Simulation summary

Compound; Symmetry; System; Theory; Remark; ω_max(Γ) [cm^-1]
MgAl3O; Pm-3m; -; HSE06; without LO-TO splitting; 242
1T-SnSe2; P-3m1; +3% uniaxial strain along [11-20]; r2SCAN+D3(BJ); without LO-TO splitting; 246